Calculated properties

At the HSE06 level, orthorhombic Ce$_2$PdPt$_5$Al$_4$ [Cmmm, no. 65] (at the lattice parameters of Ca$_2$PdPt$_5$Al$_4$) shows a spin polarisation near the Fermi level of 3.95 % and a largest spin moment on one atom of 0.998 μB.